## substitutional C on the Si sublattice with added H, close to the interface of SiO2 on Si(001) (model 3), distance from interface 1 into the Si: 3.6 Å
HSE06 results
remark: one site in one model; not checked against measurements
BE w.r.t. interstitial H at 8.3 Å into Si (BE > 0 if bound, EF = E_VBM of Si): 0.72 eV
E_bind w.r.t. interstitial H lying 8.3 Å into the Si (mid-gap Fermi energy in Si, positive for exothermic binding): 1.28 eV
binding energy relative to interstitial H at a depth of 8.3 Å in the Si (positive if bound) with the Fermi level at the Si conduction band minimum: 1.38 eV